Calculated properties

L21 Co2TiSn(331) surface; DFT-r2SCAN; specific surface energy 2.25 J m⁻²
Sc7Ir2Te2(011) surface (#44); DFT-r2SCAN; specific surface energy 0.80 J m⁻²